W3MoTe8, sheet by GGA-PBEsol → average distance from each atom to its closest neighbor 2.710 angstrom, thickness d from the bottommost to the topmost atom 3.622 angstrom, length of lattice vector a 6.991 angstrom, mean Te-site bond distance (CN = 3) 2.711 angstrom
MoReSe4 (P-6m2), on the lattice of MoReS4 by rVV10 → average distance from each atom to its closest neighbor 2.532 angstrom, mean Se-site bond distance (CN = 3) 2.532 angstrom
Ga2SeS, atomically thin sheet by GGA-PBE → average distance from each atom to its closest neighbor 2.428 angstrom, thickness d from the bottommost to the topmost atom 4.730 angstrom, length of lattice vector a 3.720 angstrom, mean Ga-site bond distance (CN = 4) 2.439 angstrom
Nb8C3N5 (Amm2), +2.25% uniaxial strain along [010], other dimensions held by GGA-PBEsol → average distance from each atom to its closest neighbor 2.239 angstrom, distance from niobium to the closest atom in its first coordination shell 2.235 angstrom, maximum first-shell Nb–neighbour separation r_max 2.278 angstrom
Ru3RhCo2Al6 (Cmmm), +1.6% biaxial strain in the (001) plane, other dimensions held by r²SCAN → average distance from each atom to its closest neighbor 2.549 angstrom, distance from cobalt to the closest atom in its first coordination shell 2.532 angstrom, maximum first-shell Co–neighbour separation r_max 2.557 angstrom
orthorhombic LiGaBr4 (lithium tetrabromogallate) (Cmmm), lattice parameters set to LiAlBr4 values by PBE+D3(BJ) → average distance from each atom to its closest neighbor 2.532 angstrom, mean Ga-site bond distance (CN = 6) 2.556 angstrom
tetragonal Ag6AuPd (P4/mmm), -3% uniaxial deformation along [001], cell otherwise fixed by r²SCAN → average distance from each atom to its closest neighbor 2.832 angstrom, distance from gold to the closest atom in its first coordination shell 2.862 angstrom, maximum first-shell Au–neighbour separation r_max 2.885 angstrom
GeS, sheet, on the lattice of GeSe by GGA-PBEsol → average distance from each atom to its closest neighbor 2.358 angstrom, thickness d from the bottommost to the topmost atom 2.387 angstrom, mean S-site bond distance (CN = 3) 2.493 angstrom
rhombohedral Sn3Si5 (R3m), (0001)-plane biaxial strain: +2%, cell clamped out of plane by GGA-PBE → average distance from each atom to its closest neighbor 2.554 angstrom, distance from tin to the closest atom in its first coordination shell 2.625 angstrom, maximum first-shell Sn–neighbour separation r_max 2.651 angstrom
cubic AlRu2Mo (Fm-3m), lattice parameters set to TaRu2Al values by GGA-PBE → average distance from each atom to its closest neighbor 2.677 angstrom, mean Mo-site bond distance (CN = 8) 2.677 angstrom
vacancy-ordered double perovskite cesium hexachloroplumbate(IV) (Fm-3m), +2.25% uniaxial deformation along [111], cell otherwise fixed by GGA-PBE → average distance from each atom to its closest neighbor 2.855 angstrom, distance from chlorine to the closest atom in its first coordination shell 2.575 angstrom, maximum first-shell Cl–neighbour separation r_max 2.575 angstrom
trigonal PbSi2CGe2 (P3m1), (0001)-plane biaxial strain: +1.6%, cell clamped out of plane by rVV10 → average distance from each atom to its closest neighbor 2.297 angstrom, distance from germanium to the closest atom in its first coordination shell 2.403 angstrom, maximum first-shell Ge–neighbour separation r_max 2.516 angstrom
orthorhombic CrMo2TiB4 (Amm2), (100)-plane biaxial strain: +2%, cell clamped out of plane by GGA-PBE → average distance from each atom to its closest neighbor 2.062 angstrom, distance from molybdenum to the closest atom in its first coordination shell 2.308 angstrom, maximum first-shell Mo–neighbour separation r_max 2.477 angstrom
tetragonal ZrTaCN (P4/mmm), lattice parameters set to TaNbCN values by GGA-PBEsol → average distance from each atom to its closest neighbor 2.202 angstrom, mean Zr-site bond distance (CN = 6) 2.205 angstrom
monoclinic Pt2SnTiS8 (C2/m), (001)-plane biaxial strain: +3.6%, cell clamped out of plane by GGA-PBE → average distance from each atom to its closest neighbor 2.448 angstrom, distance from platinum to the closest atom in its first coordination shell 2.420 angstrom, maximum first-shell Pt–neighbour separation r_max 2.445 angstrom
tetragonal GeSiO4 (I-4), -3% uniaxial deformation along [100], cell otherwise fixed by GGA-PBE → average distance from each atom to its closest neighbor 1.655 angstrom, distance from germanium to the closest atom in its first coordination shell 1.753 angstrom, maximum first-shell Ge–neighbour separation r_max 1.757 angstrom
Li (P63/mmc) by PBE+D3(BJ) (remark: doubtful) → average distance from each atom to its closest neighbor 2.957 angstrom
YSc2GaN4 (I-4m2), on the lattice of YSc2InN4 by GGA-PBEsol → average distance from each atom to its closest neighbor 2.270 angstrom, mean Ga-site bond distance (CN = 6) 2.325 angstrom
tetragonal GaSb2P3 (I-4m2), lattice parameters set to GaAl2P3 values by GGA-PBE → average distance from each atom to its closest neighbor 2.342 angstrom, mean Sb-site bond distance (CN = 4) 2.486 angstrom
monoclinic Sn3Ni4Si (Pm), (010)-plane biaxial strain: +3%, cell clamped out of plane by r²SCAN → average distance from each atom to its closest neighbor 2.445 angstrom, distance from silicon to the closest atom in its first coordination shell 2.260 angstrom, maximum first-shell Si–neighbour separation r_max 2.475 angstrom
trigonal Sn2CuPt (P-3m1), (0001)-plane biaxial strain: +1.6%, cell clamped out of plane by GGA-PBEsol → average distance from each atom to its closest neighbor 2.675 angstrom, distance from copper to the closest atom in its first coordination shell 2.605 angstrom, maximum first-shell Cu–neighbour separation r_max 2.753 angstrom
rhombohedral Pt2Ti2GeSi (R3m), (0001)-plane biaxial strain: +1.6%, cell clamped out of plane by GGA-PBE → average distance from each atom to its closest neighbor 2.569 angstrom, distance from silicon to the closest atom in its first coordination shell 2.546 angstrom, maximum first-shell Si–neighbour separation r_max 2.594 angstrom
MnCoNi2 (Pmmm), -2.4% biaxial strain in the (001) plane, other dimensions held by GGA-PBEsol (remark: not the ground state) → average distance from each atom to its closest neighbor 2.410 angstrom, maximum first-shell Ni–neighbour separation r_max 2.511 angstrom
FeSe, sheet, -1% uniaxial strain along a shortest lattice vector by GGA-PBE (remark: doubtful) → average distance from each atom to its closest neighbor 2.307 angstrom, thickness d from the bottommost to the topmost atom 2.806 angstrom, distance from selenium to the closest atom in its first coordination shell 2.307 angstrom, maximum first-shell Se–neighbour separation r_max 2.315 angstrom, in-plane strain perpendicular to the loading direction 0.414 %
cubic HgY (Pm-3m), (001)-plane biaxial strain: +2%, cell clamped out of plane by r²SCAN → average distance from each atom to its closest neighbor 3.253 angstrom, distance from yttrium to the closest atom in its first coordination shell 3.253 angstrom, maximum first-shell Y–neighbour separation r_max 3.253 angstrom
tetragonal GeGa2S4 (I-4m2), lattice parameters set to GeSb2S4 values by GGA-PBE → average distance from each atom to its closest neighbor 2.420 angstrom, mean Ga-site bond distance (CN = 6) 2.634 angstrom
cubic SnTiBa2O6 (Fm-3m), (001)-plane biaxial strain: +1.6%, cell clamped out of plane by GGA-PBEsol → average distance from each atom to its closest neighbor 2.177 angstrom, distance from titanium to the closest atom in its first coordination shell 1.969 angstrom, maximum first-shell Ti–neighbour separation r_max 2.003 angstrom
tetragonal Li6SiWSe8 (P-42m), lattice parameters set to Li6SiWS8 values by GGA-PBE → average distance from each atom to its closest neighbor 2.392 angstrom, average distance from the Se site to its first coordination shell 2.425 angstrom
NaEuCd2 (P4/mmm), on the lattice of NaEuTl2 by GGA-PBE → average distance from each atom to its closest neighbor 3.353 angstrom, mean Cd-site bond distance (CN = 14) 3.599 angstrom
monoclinic Ga3GdO6 (Cm), (001)-plane biaxial strain: +3.6%, cell clamped out of plane by GGA-PBE → average distance from each atom to its closest neighbor 1.949 angstrom, distance from oxygen to the closest atom in its first coordination shell 1.840 angstrom, maximum first-shell O–neighbour separation r_max 2.349 angstrom
fluorite-type In2Au by LDA → average distance from each atom to its closest neighbor 2.803 angstrom, length of lattice vector a 6.473 angstrom, mean In-site bond distance (CN = 4) 2.803 angstrom; vs experiment: a = 6.51 Å (CaF2 type)
orthorhombic ZrHfSrBaO6 (Pmmm), lattice parameters set to BaCaHfZrO6 values by GGA-PBEsol → average distance from each atom to its closest neighbor 2.227 angstrom, mean Sr-site bond distance (CN = 12) 2.906 angstrom